{"formula": "cyclo[CH2CH2CH2CH2CH2CH2] adsorbed on Mo/N-terminated β-Mo2N(001)", "xc": "rev-vdW-DF2", "carbon–carbon bond length in the adsorbate [Å]": 1.53}
{"formula": "amorphous In-Zn mixed oxide with a molar In-to-Zn ratio of 1:1", "case": "O atom (bonded to 1 In and 3 Zn; 2.84 Å from the defect) at an O vacancy holding one H (charge -1; as H on metal; the missing O was bonded to 1 In and 3 Zn; nearest metals Zn at 1.8 Å, Zn at 2.1 Å, In at 2.2 Å, Zn at 2.4 Å and Zn at 3.3 Å)", "xc": "r2SCAN", "remark": "such values missed their lab check; a learned potential made the glass; it may ionize in a larger cell; metals trap two of the electrons, and in HSE06 such forms are almost never as stable as charge +1; the sign means little, as η is near 1", "C_Q(¹⁷O) [MHz]": -1.66, "quadrupole asymmetry parameter η": 0.91}
{"formula": "elementary step CH2CO* → CH2* + CO* on Si-terminated RhSi(011) in the MnP structure (b < a < c setting)", "xc": "RPBE//rev-vdW-DF2", "intrinsic activation energy of the surface step, from the adsorbed reactant [eV]": 0.72, "transition-state level on the energy profile, with the gas-phase reactant as zero [eV]": -0.15}
{"formula": "amorphous Al2O3 with 7.2 OH per 100 Å² of surface", "case": "reaction O-H* + Hf(NMe2)4 → O-Hf(NMe2)3* + HNMe2 (Hf(NMe2)4 = tetrakis(dimethylamido)hafnium) at a full inhibitor layer of bis(dimethylamino)dimethylsilane (bound by SiMe2(NMe2)2 + H* → SiC4H12N* + C2H7N; 1.8 per nm²), less one molecule per cell,, surface cell area 1.11 nm², p = 10 Pa", "xc": "transition-state theory on optB88-vdW//r2SCAN+rVV10", "remark": "not checked against measurements; crowded by its periodic images; one patch of a glass that a learned potential made; other bonds change too; the slab has a lower form; with estimated vibrations", "common logarithm of the net per-site reaction rate in s⁻¹ at 150 °C, competition from other reactions ignored": 4.1, "common logarithm of the net per-site reaction rate in s⁻¹ at 250 °C, competition from other reactions ignored": 4.1, "common logarithm of the net per-site reaction rate in s⁻¹ at 350 °C, competition from other reactions ignored": 4.0}
{"formula": "clean m-ZrO2(-111)", "case": "etch step *Zr + *OH + HBr(g) → *Zr-Br + H2O(g) (HBr turning OH into H2O; once the site has reacted with 1 HBr), 1.33 nm² surface cell", "xc": "RPBE//r2SCAN+rVV10", "remark": "not checked against measurements", "reactant adsorption energy before reaction (negative means binding) [eV]": 0.04, "overall reaction energy, separated reactants to separated products [eV]": -0.21, "energy of the adsorbed product state with respect to the separated reactants [eV]": -0.21, "product desorption energy [eV]": 0.00}
{"formula": "bare (111) face of copper", "case": "diethyl disulfide adsorbed, 0.88 nm² supercell", "xc": "rev-vdW-DF2//r2SCAN+rVV10", "remark": "this method missed its lab check on desorption; crowded by its periodic images", "molecular E_ads, negative for exothermic adsorption [eV]": -1.13}
{"formula": "MIM capacitor stack with an amorphous HfO2 dielectric, TiN(111) electrodes and 5.2 added O atoms per nm²", "xc": "PBEsol", "remark": "one small model of the interface", "ΔN_Bader/A of the electrode (positive for electrons gained) [per nm²]": -9.81}
{"formula": "surface decomposition of TaCl3* to TaCl2* + Cl* on the Si termination of TaSi2(10-12)", "xc": "harmonic transition-state theory on rev-vdW-DF2", "remark": "this method missed its lab check on barriers; the saddle is mainly another motion than the bond's breaking", "log10 of the reverse reaction rate per site in s⁻¹ at unit coverages and 300 °C": 8.4, "log10 of the reactive sticking coefficient at 300 °C": 0.0}
{"formula": "180° domain wall on the (11-20) plane in wurtzite Al0.667Yb0.333N", "case": "armchair 180° wall, one random site decoration, 240 sites", "xc": "HSE06 on r2SCAN+rVV10 geometries", "remark": "not checked against measurements", "DW energy [mJ/m²]": 221}
{"formula": "aqueous-phase ligand exchange between [Hf(OH)4(H2O)2] and NH2OH yielding [Hf(NH2O)(OH)3(H2O)2] + H2O", "case": "ligand, in any protonation state: hydroxylamine", "xc": "LC-ωPBE-D3(BJ)/SMD//B3LYP-D4 with no outer waters", "remark": "not checked against measurements, and ωB97M-V/SMD's mean absolute error on binding constants is 8.1 log units", "decimal logarithm of the equilibrium constant K at 25 °C": 2.6}
{"formula": "Y–O bond cleavage by HCl in the yttrium silicate cluster model Y(OH)2(H2O)-OSi(OH)3 in aqueous solution", "case": "3 extra explicit H2O, [preassociated etchant] = 1 M, via initial coordination of the entering group to the metal", "xc": "LC-ωPBE-D3(BJ)/SMD//B3LYP-D4", "remark": "this method missed its lab check; the change with temperature is unreliable; the metal has fewer neighbors than in many solids, so may react far more easily than its film; the metal may hold too few waters; ωB97M-V's barriers on metals are below measured ones; forms with a further bridge, which can be much lower, were left out", "base-10 logarithm of the per-bond Eyring rate in s⁻¹ at 80 °C and a pre-associated etchant concentration of 1 mol L⁻¹": 7.4}
{"formula": "a free-standing (110) film of 6 cation layers cut from tetragonal (P42/nmc) HfO2", "case": "indexed on a 3.6 × 3.6 × 5.2 Å cell, with 1 × (O replaced by NH) on each face per 26 Å² cell", "xc": "one-shot HSE06 on r2SCAN+rVV10 orbitals and geometries", "remark": "not checked against measurements; the film left that phase as it relaxed, and what it became depends on the search; the bare film was held to its symmetry", "E_sub per O replaced by NH (referenced to the clean slab, NH3 consumed, H2O formed, negative if favored) [eV]": 0.015}
{"formula": "Pbca Hf0.5Zr0.5O2 doped with 6.25% Sc on the cation sublattice, with 1.56% charge-compensating plus 1.56% uncompensated vacancies on the O sublattice", "case": "stress-free, Hf15Zr15Sc2O62 SQS supercell, one configuration", "xc": "PBEsol", "remark": "not checked against measurements", "shortest pseudocubic lattice parameter [Å]": 5.008, "length of the middle pseudocubic axis [Å]": 5.057, "length of the longest pseudocubic cell edge [Å]": 5.223}
{"formula": "α-gallium mononitride", "case": "substitutional P impurity at the Ga site", "xc": "HSE06", "remark": "a further charge may be stable", "highest stable defect charge state [e]": 2, "lowest stable net charge [e]": 0.00}
{"formula": "amorphous form of InGaZnO4", "case": "O atom (bonded to 1 In and 2 Ga; 2.86 Å from the defect) at interstitial H (charge -1; as H on metal; nearest metals Ga at 1.7 Å, Zn at 1.8 Å, Ga at 2.9 Å, Zn at 2.9 Å and Ga at 3.2 Å)", "xc": "LAK on r2SCAN geometries", "remark": "such values missed their lab check; a learned potential made the glass; usually not the lowest form at this charge", "C_Q(¹⁷O) [MHz]": 4.76}
{"formula": "antipolar orthorhombic (Pbca) ZrO2 with Ce on 6.25% of the cation sites", "case": "clamped to the polar phase's (001) plane at -3% biaxial strain, in its own lowest orientation, one quasi-random Zr30Ce2O64 cell", "xc": "PBEsol", "remark": "not checked against measurements", "shortest pseudocubic lattice parameter [Å]": 4.925, "length of the middle pseudocubic axis [Å]": 5.115, "length of the longest pseudocubic cell edge [Å]": 5.313}
{"formula": "the reaction Ru(PF3)3* → Ru(PF3)2* + PF3* on Al-terminated RuAl(100)", "xc": "r2SCAN+rVV10//rev-vdW-DF2", "remark": "this method puts whole depositions too far uphill; an adsorbate has partly split", "energy change of the surface reaction, each species adsorbed on its own [eV]": 0.43}
{"formula": "dissociation of adsorbed AlHCl into adsorbed AlCl and H on the Al/Ni-terminated NiAl(110) surface", "xc": "harmonic transition-state theory on optB88-vdW//rev-vdW-DF2", "remark": "the same calculation in rev-vdW-DF2 missed its lab check on barriers", "log10 of the rate constant of the forward reaction in s⁻¹ at 200 °C": 12.6, "log10 of the rate constant of the forward reaction in s⁻¹ at 300 °C": 12.7, "log10 of the rate constant of the forward reaction in s⁻¹ at 400 °C": 12.8, "log10 of the reverse reaction rate per site in s⁻¹ at unit coverages and 300 °C": 11.4}
{"formula": "Mo(110)-(2×1) with 0.5 ML of O in threefold hollow sites", "case": "N atom (bonded to 2 C, and to 2 Mo of the surface) of intact adsorbed pyridine, surface coverage 0.89 nm⁻²", "xc": "r2SCAN ΔSCF on r2SCAN+rVV10 geometries", "remark": "not checked against measurements", "core-level N 1s binding-energy shift (relative to N bonded to 2 C in gaseous pyridine, after adding the adsorbate-free surface's work function) [eV]": -0.20, "initial-state part of the N 1s shift (relative to N bonded to 2 C in gaseous pyridine, after adding the adsorbate-free surface's work function) [eV]": 3.09, "final-state (screening) part of the N 1s shift (relative to N bonded to 2 C in gaseous pyridine, after adding the adsorbate-free surface's work function) [eV]": -3.29}
{"formula": "Pt substituting for one Al atom in the top layer of Al/Rh-terminated RhAl(110)", "xc": "rev-vdW-DF2", "remark": "this method missed its lab check on pure metals", "energy to replace one aluminum atom with platinum using the elemental solids as reservoirs [eV]": 1.97, "segregation energy ΔE_seg referenced to a like site 4.3 Å beneath the surface (negative values favour this site) [eV]": -0.76}
{"formula": "Ti at the coincidence interface of Rh(111) with N-terminated TiN(111)", "case": "substituting on the most compressed Rh site, one solute atom per 1.00 nm², matched at 16:13 surface cells, rotated by 13.9°, TiN strained by -0.4% and -0.4%", "xc": "r2SCAN", "remark": "not checked against measurements; an idealized interface, with no sites tried inside the TiN", "energy change on moving the solute from a substitutional site in bulk Rh to the segregation site [eV]": -0.88}
{"formula": "a single Au adatom on Pd(111)", "xc": "PBEsol", "remark": "the same calculation in r2SCAN+rVV10 missed its lab check on barriers", "lowest hopping diffusion barrier [eV]": 0.137}
{"formula": "NiSi", "sg": "Pnma", "expt.": "formation enthalpy -85.3 kJ/mol (298 K)", "xc": "r2SCAN", "heat of formation [eV/atom]": -0.47}
{"formula": "interstitial H in amorphous Ga-Zn-O with an Ga/Zn atomic ratio of 1/2", "case": "realization no. 4 of the 156-atom cell", "xc": "HISS + transition-state theory with r2SCAN prefactors", "remark": "a learned potential made the glass; the activation energy is too high, to judge by measurements", "log10 D (cm²/s) at 100 °C, q = +1": -21.4, "log10 D (cm²/s) at 200 °C, q = +1": -17.2, "log10 D (cm²/s) at 300 °C, q = +1": -14.4, "log10 D (cm²/s) at 400 °C, q = +1": -12.4}
{"formula": "dissociation of adsorbed Ti(NH3)I2 into adsorbed Ti(NH2)I2 and H on the N/Ti-terminated TiN(100) surface", "xc": "rev-vdW-DF2", "remark": "this method puts whole depositions too far uphill", "energy change of the surface reaction, each species adsorbed on its own [eV]": -0.47}
{"formula": "m-Hf0.5Zr0.5O2 (-111) slab in vacuum (P21/c, 5 cation layers)", "case": "Hf and Zr alternating plane by plane, 2 surface O swapped one-for-one for NH on each side of a cell of area 44 Å²", "xc": "PBEsol on r2SCAN+rVV10 geometries", "remark": "not checked against measurements; sensitive to the arrangement of H", "magnitude of the vacuum potential step across the slab [eV]": 0.02}
{"formula": "Cu2O(100) with 5.6 bridging OH per nm² (a model of copper's native oxide)", "case": "reaction O-H* + Ru(PhEt)(Et-chd) → O-Ru(PhEt)(Et-chd·H)* (Ru(PhEt)(Et-chd) = (1-ethyl-1,4-cyclohexadiene)(ethylbenzene)ruthenium), 1.43 nm² cell, gas at 10 Pa", "xc": "transition-state theory on HSE06-D3(BJ)//r2SCAN+rVV10", "remark": "r2SCAN+rVV10 missed its lab check on sticking probabilities; a lower path may exist; crowded by its periodic images; the product can fall back, so it assumes a further step that takes 1 s", "common logarithm of the net per-site reaction rate in s⁻¹ at 150 °C, competition from other reactions ignored": -14.0, "common logarithm of the net per-site reaction rate in s⁻¹ at 250 °C, competition from other reactions ignored": -13.9, "common logarithm of the net per-site reaction rate in s⁻¹ at 350 °C, competition from other reactions ignored": -14.3, "common logarithm of the net per-site reaction rate in s⁻¹ at 450 °C, competition from other reactions ignored": -14.5}
{"formula": "free-standing 2H-MoS2 monolayer with an Si interstitial inside the layer", "xc": "dielectric-dependent range-separated hybrid r2SCAN", "thermodynamically stable charge state with the Fermi level at mid-gap [e]": 0.00, "most positive thermodynamically stable charge [e]": 1, "lower end of the range of stable charges [e]": -1}
{"formula": "SrSn4", "sg": "Cmcm", "case": "r2SCAN structure, axes a < c < b", "xc": "r2SCAN + Boltzmann transport with a constant mean free path", "remark": "not checked against measurements", "orbital contribution to the transverse MR ratio (3-axis avg., B·λ = 100 T·nm) [%]": 6.3, "orbital contribution to the transverse MR ratio (3-axis avg., B·λ = 1000 T·nm) [%]": 130, "longitudinal orbital MR ratio [ρ(B) − ρ(0)]/ρ(0) at Bℓ = 100 T nm, three-axis mean [%]": 3.0, "longitudinal orbital MR ratio [ρ(B) − ρ(0)]/ρ(0) at Bℓ = 1000 T nm, three-axis mean [%]": 46}
{"formula": "gaseous GeF3⁻", "case": "singlet, anion of: trifluorogermyl radical", "xc": "ωB97X-D3(BJ)", "ZPVE [eV]": 0.147}
{"formula": "tetragonal (P42/nmc) Hf0.5Zr0.5O2 with Ce on 6.25% of the cation sites", "case": "clamped to the polar phase's (001) plane at -2% biaxial strain, in its own lowest orientation, one quasi-random Hf15Zr15Ce2O64 cell", "xc": "LDA", "remark": "the same calculation in r2SCAN+rVV10 missed its lab check", "mean static dielectric constant at fixed strain": 36.2, "static permittivity normal to the film at fixed strain, with its fourfold axis in the film's plane": 42.8, "smallest principal component of the clamped static dielectric tensor": 21.8, "intermediate principal static κ at fixed strain": 42.7, "maximum principal static dielectric constant, strain-clamped": 44.1}
{"formula": "an O vacancy with added 2 H near the interface of amorphous Al2O3 on amorphous SiO2", "case": "1.2 Å into the amorphous Al2O3 from interface 1", "xc": "HSE06", "remark": "one site in one model; the defect moves or rebonds away from this site", "net spin moment, q = +1 [Bohr magnetons]": 1, "maximum Hirshfeld spin moment on a single atom (H), charge state +1 [Bohr magnetons]": 0.27}